Calculations on Ga3V4 (I4/mmm) with r²SCAN yield an elastic tensor component C11 of 160 GPa, an elastic tensor component C12 of 94.8 GPa, an elastic tensor component C13 of 66.0 GPa, an elastic tensor component C33 of 255 GPa, an elastic tensor component C44 of 84.4 GPa and an elastic tensor component C66 of 91.5 GPa. With r²SCAN, we obtain for ZnCa2Sr (P4mm) a width of the photon-energy range with hyperbolic dispersion of 0.00 eV and an average interband contribution to Im(ε) in the 800–2500 nm range of 26. Calculations on Ni3Fe4P6O24 (P-1) with r²SCAN+U yield a volume scaling exponent of the magnetic moment of 0.04 and a bulk modulus B of 115 GPa. With r²SCAN, we obtain for AlPtLa (Pnma) a Drude plasma energy ħΩ_p of 2.56 eV, an RMS Fermi velocity of 3.57 ×10⁵ m/s, a product of resistivity and mean free path of 30.9 ×10⁻¹⁶ Ω m², a minimum plasma energy ħω_p of 2.05 eV, a maximum plasma energy ħω_p of 2.91 eV and a resistivity–mean free path product along the best axis of 26.9 ×10⁻¹⁶ Ω m². Calculations on TlBaNbSe4 (P21/m) with r²SCAN+rVV10 yield a mean Bader charge on thallium atoms of 0.63 e, a mean Bader charge on barium atoms of 1.47 e, a mean Bader charge on niobium atoms of 1.66 e and a mean Bader charge on selenium atoms of -0.94 e. Calculations on Mn3K2Te4 (Ibam) with HSE yield a computed lowest direct bandgap of 2.69 eV and a computed Eg (with SOC) of 2.54 eV. Calculations on YLa3Sr3Te8 (R-3m) with r²SCAN+rVV10 yield a mean Bader charge on strontium atoms of 1.44 e, a mean Bader charge on lanthanum atoms of 1.64 e, a mean Bader charge on yttrium atoms of 1.84 e and a mean Bader charge on tellurium atoms of -1.38 e. With r²SCAN, we obtain for ZnPtSr (P-6m2) a density of states at the Fermi level with spin-orbit coupling of 0.38 per eV per atom.